1. amorphous In-Ga-Zn oxide (In:Ga:Zn = 5:1:3), 96 O atoms, defect-free, quenched sample 5: r2SCAN (remark: not checked against measurements; a learned potential made the glass) average initial-state O 1s binding energy shift of the 8 atoms bonded to 2 In and 1 Ga, relative to the average over all O atoms 0.01 eV, mean initial-state O 1s BE of the 3 atoms with a first shell of 2 In, 1 Ga and 1 Zn minus that of all O atoms 0.35 eV, average initial-state O 1s binding energy shift of the 7 atoms bonded to 2 In and 1 Zn, relative to the average over all O atoms -0.39 eV, average initial-state O 1s binding energy shift of the 18 atoms bonded to 2 In and 2 Zn, relative to the average over all O atoms -0.04 eV, mean initial-state ΔEB(O 1s) for the 3 sites with O–In coordination number 3 (zero at the mean of all O sites) -0.22 eV, average initial-state O 1s binding energy shift of the 17 atoms bonded to 3 In and 1 Zn, relative to the average over all O atoms 0.09 eV
2. amorphous Ga-Zn oxide (Ga:Zn = 1:1), O atom (bonded to 1 Ga and 3 Zn; to 1 Ga and 2 Zn without the defect; 2.97 Å from the defect) at interstitial H (charge -1; as a hydroxyl; nearest metals Zn at 2.4 Å, Zn at 2.4 Å, Zn at 2.6 Å, Zn at 2.7 Å and Zn at 3.2 Å): r2SCAN (remark: not checked against measurements; a learned potential made the glass; metals trap two of the electrons; includes a lasting rearrangement of the glass; without the cell's charged background, about 0.2 eV higher per unit of positive charge; with the core hole its sign may differ) initial-state contribution to the O 1s binding energy shift from the average over O atoms in the defect-free film 0.05 eV, ΔEB(O 1s, initial state) with respect to the same site in the defect-free cell -0.01 eV
3. C on O's site with added H near the interface of amorphous Al2O3 on amorphous In3GaZn2O8, 5.3 Å into the amorphous In3GaZn2O8 from interface 1: HSE06 (remark: one site in one model; the passivant doesn't stay bonded at the defect; its depth differs with its charge) total spin magnetic moment (q = +7) 0.00 Bohr magnetons
4. Ga2Se2Te monolayer, α-In2Se3 structure, selenium-gallium-tellurium-gallium-selenium from the bottom, geometry optimized from a polar guess, CN 4 metal at the bottom and CN 6 metal at the top: HSE06 on r2SCAN+rVV10 geometries (remark: not checked against measurements; the polar form is unstable; another form is lower than the polar one) VBM at Γ relative to the vacuum level above -5.525 eV, Γ-valley conduction band edge Ec relative to the vacuum level on the upper side -5.078 eV